{"compound": "AuPt₄Cu₄", "space_group": "Imm2, #44", "method": "PET-OMAD-S (machine-learned potential)", "bulk modulus [GPa]": 198}
{"compound": "Mo₄W₂Ta", "space_group": "I4mm, #107", "method": "EAM (force field)", "bulk modulus [GPa]": 270}
{"compound": "ZnCd₅S₄TeSe", "space_group": "Pm, #6", "method": "Stillinger-Weber (force field)", "bulk modulus [GPa]": 61}
{"compound": "Ti2NbPt3", "space_group": "Imma", "method": "GGA-PBEsol", "bulk modulus [GPa]": 229}
{"compound": "LiRbH₂Br₂Cl₂", "space_group": "C2, #5", "method": "GGA-PBEsol", "bulk modulus [GPa]": 12}
{"compound": "In₂AuSc₃", "space_group": "P4/mmm, #123", "method": "PET-MAD-S 1.6 (machine-learned potential)", "bulk modulus [GPa]": 68}
{"compound": "PdPt7Zn3", "space_group": "Cm", "method": "PET-OMAD-S (machine-learned potential)", "bulk modulus [GPa]": 209}
{"compound": "CoMoSi", "space_group": "F4̄3m, #216", "method": "GGA-PBEsol", "bulk modulus [GPa]": 224}
{"compound": "Pb₃GeSe₄", "space_group": "Pm, #6", "method": "r2SCAN+rVV10", "bulk modulus [GPa]": 25}
{"compound": "Al₂Ga₂AsSb₃", "space_group": "Cm, #8", "method": "GGA-PBEsol", "bulk modulus [GPa]": 57}
{"compound": "InAl₅Zr₁₂N₆", "space_group": "P6̄2m, #189", "method": "PET-OMat-S (machine-learned potential)", "bulk modulus [GPa]": 128}
{"compound": "GaNi₂Sc₄Ge₄", "space_group": "C2/m, #12", "method": "GGA-PBEsol", "bulk modulus [GPa]": 113}